Within TASK, the (001) Ag2Te2Se surface (C2/m, monoclinic) (film thickness 17.1 Å) is found to have a calculated VBM–CBM gap of 0.00 eV.
SrMg2Cu2Sn2 (R-3m, rhombohedral) was studied in PBEsol, where its calculated VBM–CBM gap equals 0.00 eV.
Measurements on Pd2Si (P-62m) find a band gap of 0 eV (a metal, no gap). Within LDA, Pd2Si (dipalladium silicide) (Fm-3m, cubic) is found to have a calculated VBM–CBM gap of 0.00 eV.
Within r2SCAN, In4HfSn2O12 (P1, triclinic) is found to have a calculated VBM–CBM gap of 2.37 eV.
Sr2Ir2Sn (C2/c, monoclinic) was studied in HISS, where its calculated VBM–CBM gap equals 0.00 eV.
Within HSE06, BaSn2Te3 (C2/m) is found to have a calculated VBM–CBM gap of 1.16 eV.
the (010) ScZnSn surface (Pnma, orthorhombic) (film thickness 4.3 Å) was studied in HSE06, where its calculated VBM–CBM gap equals 0.00 eV.
Within HSE06, PtSnSe (Pca2_1, orthorhombic) is found to have a calculated VBM–CBM gap of 0.69 eV.
The (001) surface of HoNiGe2 (Cmcm) (4.1 Å film) was studied in PBEsol, where its calculated VBM–CBM gap equals 0.00 eV.
the (10-10) Rb2NaP surface (P6_3/mmc, hexagonal) (film thickness 4.6 Å) was studied in HSE06, where its calculated VBM–CBM gap equals 0.30 eV.
LaPd4AlIn (I-4m2, tetragonal) was studied in HSE06, where its calculated VBM–CBM gap equals 0.00 eV.
Ba2NbN3 (C2/c, monoclinic) was studied in HSE06, where its calculated VBM–CBM gap equals 2.95 eV.